Simulation summary

Task: estimate the PBE result for HfZrGeSiO8 (space group #82) (remark: doubtful: it includes the strain energy of another functional's geometry).
Answer: mixing energy relative to Zr2GeSiO8 and Hf2GeSiO8 in the I-4 structure 0.397 meV per atom